First-principles data

Task: estimate the r2SCAN meta-GGA result for Sc<sub>2</sub>GeTe (space group R-3m).
Answer: ΔE<sub>f</sub> -1.2 eV/atom